First-principles data

At the HSE03 level, the cobalt copper cadmium nitride Co3Cu3Cd2N2 [P-4m2] ((001) plane strained biaxially by +0.8%) shows a calculated bandgap energy of 0.00 eV.
According to PBE0, the copper aluminum chromium sulfide CuAlCr4S8 [F-43m] ((001) plane strained biaxially by -0.75%) has a magnetic moment of 0.86 μ_B/atom.
At the DFT-PBEsol level, ordered In0.5Al0.5N [P3m1] (6 GPa) shows a mean atomic volume of 12.5 A^3/atom.
At the GFN1-xTB (tight binding) level, the cobalt nickel silicide CoNi4Si10 [Immm] shows a mean atomic volume of 14.6 A^3/atom.
At the hybrid DFT (HSE06) level, MnZn3SeTe3 [Amm2] (4 GPa) shows a calculated bandgap energy of 1.71 eV.
At the PET-OMat-S (machine-learned potential) level, Li3Bi [P63/mmc] (-2.4% uniaxial strain along [0001]) shows a mean atomic volume of 20.7 A^3/atom.
At the PBE+D3(BJ) level, ordered GaTe0.25Se0.25S0.5 [P3m1] ((0001) plane strained biaxially by -1.2%) shows a strain energy of 2.676 meV per atom and an average in-plane normal stress (+ tensile, − compressive) of -1.399 GPa.
At the DFT-PBE level, Zn2Ga2O5 [P63/mmc] shows a calculated Eg (direct) of 1.005 eV.
At the DFT (r2SCAN) level, the Zr-Ta-Co-Al compound ZrTaCo6Al4 [Pmm2] shows a density of states within about 0.4 eV of the Fermi energy of 0.333 states/eV per atom, a spin polarization near the Fermi level of 49.40 % and a largest atomic spin magnetic moment of 0.916 Bohr magnetons.
At the DFT-PBE level, ordered SrHf0.5Zr0.5O3 [I4/m] (remark: doubtful) shows a hole effective mass (harmonic mean over directions) of 2.362 m0.
At the PET-OMat-S (machine-learned potential) level, the lanthanum lutetium oxide La3LuO6 [Pm] ([001], [010] shear strain component = +1.8%) shows a strain energy of 0.706 meV per atom and a shear stress τ of 0.786 GPa.
According to SevenNet-0 (machine-learned potential), NiCuIn [P3m1] has an E_f of -0.01 eV atom⁻¹.
According to DFT (r2SCAN), the potassium sodium silver antimonide KNa4AgSb2 [R-3m] (remark: doubtful: it includes the strain energy of another functional's geometry) has an E_f of -0.50 eV atom⁻¹.
At the DFT-PBEsol level, InB2P2As [I-4m2] shows a lowest optical phonon frequency at Γ (imaginary shown as negative) of 84.33 cm-1.
According to SCAN, the tantalum titanium silicide TaTi3Si4 [Pmmm] ((001) plane strained biaxially by +1.6%) has a density of states within about 0.2 eV of the Fermi energy of 0.559 states/eV per atom.
According to SevenNet-0 (machine-learned potential), ordered Sr0.5Ca0.5TiO3 [I-42m] has a mean atomic volume of 11.9 A^3/atom.
According to DFT-PBEsol, the niobium oxide Nb2O5 [Pmmn] (uniaxial strain ε = +2% along [001]) (remark: without LO-TO splitting) has a highest optical phonon frequency at Γ of 962 cm-1. When unstrained Nb2O5 (H, P2/m) is measured, the highest zone-centre phonon is 995 cm⁻¹ (298 K).
At the DFT-PBEsol level, ordered In0.8Ga0.2P [Imm2] (-3.6% [001] uniaxial strain, lateral dimensions fixed) shows a calculated Eg (direct) of 0.845 eV. Experiment gives unstrained In0.8Ga0.2P (alloy, F-43m) a band gap of 1.54 eV (single crystal, 300 K, direct, absorption).
According to PW91, KHfPBr2 [P-6m2] (remark: without LO-TO splitting) has a highest optical phonon frequency at Γ of 310 cm-1.
According to GW (G₀W₀@PBEsol), rhombohedral MoS2 has a calculated Eg (direct) of 2.299 eV.
According to DFT-PBEsol, LiMgPdSn-type MnFeCoGe has a mean atomic volume of 11.2 A^3/atom.
According to rev-vdW-DF2, the barium copper phosphide BaCuP [P6_3/mmc] has a density of states within about 0.2 eV of the Fermi energy of 0.165 states/eV per atom.
At the DFT (LDA) level, HfNb2TiO8 [Cmm2] (+3% biaxial strain in the (010) plane) shows a largest atomic spin magnetic moment of 0.318 Bohr magnetons.
At the DFT-PBEsol level, the manganese nickel fluoride MnNiF4 [Cmmm] ((001) plane strained biaxially by -1%) (remark: doubtful) shows a conduction-band effective mass of 2.03 m0.